Simulation summary

PBE+D3 run on InGaPAs [R3m], Zn substituting for Ga, 1 in 7 finished: calculated gap between filled and empty levels = 0.000 eV
LDA run on HfZrS2Se2 [P-3m1], neutral S vacancy, 24-atom cell (remark: doubtful: the moment doesn't fit the electron count, so bands are partly filled on this k-mesh) finished: calculated gap between filled and empty levels = 0.000 eV